O2 Rb1 Sb1 [#15] | DFT-HSE06 | calculated least direct gap 3.23 eV | calculated band gap with spin-orbit coupling 3.21 eV | calculated least direct gap with spin-orbit coupling 3.23 eV